Calculated properties

gas-phase reaction WOF4(NHMe2) → WOF4 + HNMe2 by PBE0-D3(BJ) (remark: this method missed its lab check) → bond strength as the dissociation enthalpy at T = 298 K 111.7 kJ/mol, reaction entropy ΔSr (298 K, 1 bar) 167 J/(mol K)
gas-phase reaction CrBr3 → CrBr2 + Br by ωB97M(2)//PBE0-D3(BJ) → bond strength as the dissociation enthalpy at T = 298 K 234.5 kJ/mol
the gas-phase reaction GeBr → Ge + Br by CCSD(T)//PBE0-D3(BJ) → bond strength as the dissociation enthalpy at T = 298 K 326.5 kJ/mol
gas-phase reaction CuCl(PMe3) → CuCl + PMe3 by r²SCAN-D4//PBE0-D3(BJ) (remark: this method missed its lab check) → bond strength as the dissociation enthalpy at T = 298 K 250.0 kJ/mol
gas-phase reaction GaCl2(NHtBu) → GaCl2 + NHtBu by CCSD(T)//PBE0-D3(BJ) (remark: not checked against measurements) → bond strength as the dissociation enthalpy at T = 298 K 349.3 kJ/mol
gas-phase reaction BiCl2(NCO) → BiCl2 + NCO by r²SCAN-D4//PBE0-D3(BJ) (remark: not checked against measurements) → bond strength as the dissociation enthalpy at T = 298 K 279.8 kJ/mol
gas-phase reaction SnF3(OH) → SnF3 + OH by PBE0-D3(BJ) (remark: not checked against measurements) → bond strength as the dissociation enthalpy at T = 298 K 343.1 kJ/mol, reaction entropy ΔSr (298 K, 1 bar) 140 J/(mol K)
gas-phase reaction TeH(NMe2) → TeH + NMe2 by PBE0-D3(BJ) (remark: not checked against measurements; spin-orbit coupling is treated only roughly) → bond strength as the dissociation enthalpy at T = 298 K 159.3 kJ/mol, reaction entropy ΔSr (298 K, 1 bar) 162 J/(mol K)
gas-phase reaction YCp2(iPr) → YCp2 + iPr by ωB97M(2)//PBE0-D3(BJ) (remark: not checked against measurements) → bond strength as the dissociation enthalpy at T = 298 K 254.4 kJ/mol
gas-phase reaction CH2F2 → CHF2 + H by r²SCAN-D4//PBE0-D3(BJ) → bond strength as the dissociation enthalpy at T = 298 K 399.9 kJ/mol
gas-phase reaction SiCl3(NEtMe) → SiCl3 + NEtMe by ωB97M(2)//PBE0-D3(BJ) (remark: not checked against measurements) → bond strength as the dissociation enthalpy at T = 298 K 414.6 kJ/mol
the gas-phase reaction Lu(OiPr)3 → Lu(OiPr)2 + OiPr by CCSD(T)//PBE0-D3(BJ) (remark: not checked against measurements) → bond strength as the dissociation enthalpy at T = 298 K 455.4 kJ/mol
gas-phase reaction Ga(EtCp)3 → Ga(EtCp)2 + EtCp by ωB97M(2)//PBE0-D3(BJ) (remark: not checked against measurements) → bond strength as the dissociation enthalpy at T = 298 K 265.3 kJ/mol
the gas-phase reaction GeH3(OH) → GeH3 + OH by CCSD(T)//PBE0-D3(BJ) (remark: not checked against measurements) → bond strength as the dissociation enthalpy at T = 298 K 416.5 kJ/mol
the gas-phase reaction Mo(NtBu)2(OiPr)2 → Mo(NtBu)2(OiPr) + OiPr by ωB97M(2)//PBE0-D3(BJ) (remark: not checked against measurements) → bond strength as the dissociation enthalpy at T = 298 K 396.9 kJ/mol
gas-phase reaction Fe(CO)4(PEt3) → Fe(CO)3(PEt3) + CO by ωB97M(2)//PBE0-D3(BJ) (remark: this method missed its lab check; the functionals disagree widely; far from the other functionals; a ground state's spin is unsure) → bond strength as the dissociation enthalpy at T = 298 K 299.9 kJ/mol
the gas-phase reaction SiMe3(NCO) → SiMe3 + NCO by PBE0-D3(BJ) (remark: not checked against measurements) → bond strength as the dissociation enthalpy at T = 298 K 507.8 kJ/mol, reaction entropy ΔSr (298 K, 1 bar) 159 J/(mol K)
the gas-phase reaction Ir(iPr-amd)3 → Ir(iPr-amd)2 + iPr-amd, iPr-amd: N,N'-diisopropylacetamidinato by PBE0-D3(BJ) (remark: not checked against measurements) → bond strength as the dissociation enthalpy at T = 298 K 293.8 kJ/mol, reaction entropy ΔSr (298 K, 1 bar) 261 J/(mol K)
gas-phase reaction Ta(nBu)Cl4 → TaCl4 + nBu by CCSD(T)//PBE0-D3(BJ) → bond strength as the dissociation enthalpy at T = 298 K 222.0 kJ/mol
gas-phase reaction In(SiH3)Cl2 → In(SiH3)Cl + Cl by ωB97M(2)//PBE0-D3(BJ) (remark: not checked against measurements) → bond strength as the dissociation enthalpy at T = 298 K 384.5 kJ/mol
gas-phase reaction NbF4Br → NbF4 + Br by PBE0-D3(BJ) (remark: not checked against measurements) → bond strength as the dissociation enthalpy at T = 298 K 284.1 kJ/mol, reaction entropy ΔSr (298 K, 1 bar) 136 J/(mol K)
gas-phase reaction Sn(CF3)4 → Sn(CF3)3 + CF3 by ωB97M(2)//PBE0-D3(BJ) → bond strength as the dissociation enthalpy at T = 298 K 259.4 kJ/mol
the gas-phase reaction SnCl4(py) → SnCl4 + pyridine, py: pyridine by PBE0-D3(BJ) (remark: not checked against measurements) → bond strength as the dissociation enthalpy at T = 298 K 64.2 kJ/mol, reaction entropy ΔSr (298 K, 1 bar) 154 J/(mol K)
gas-phase reaction IrCp(vtms)(CO) → IrCp(vtms) + CO, vtms: vinyltrimethylsilane by CCSD(T)//PBE0-D3(BJ) (remark: not checked against measurements) → bond strength as the dissociation enthalpy at T = 298 K 207.4 kJ/mol